Computed values

crystal	system	theory	remark	anharmonic frequency (Morse estimate) [cm⁻¹]
(101) surface of α-cristobalite SiO2 with 4.9 Q³ silanols/nm²	band of the O-H stretch of weakly hydrogen-bonded OH bonded to Si (the higher in wavenumber of 2 such; one mode per cell) at the reacting site after the step O-H* + BCl3 → O-BCl2* + HCl, in-plane cell area of 1.6 nm²	r²SCAN+rVV10	such values missed their lab check in r2SCAN+rVV10; the product may have lower forms; rough for a hydrogen-bonded group	3560
β-Si3N4(0001) with 6.0 NH2 and 6.0 NH per nm²	band of the antisymmetric N-H stretch of weakly hydrogen-bonded NH2 bonded to Hf and Si (one mode per cell) at the reacting site before the step N-HfCl3* + N2H4 → N-HfCl2(NHNH2)* + HCl (earlier: HfCl4 binds at N-H and loses Cl as HCl), 1.5 nm² cell	r²SCAN+rVV10	such values missed their lab check in r2SCAN+rVV10; rough for a hydrogen-bonded group	3397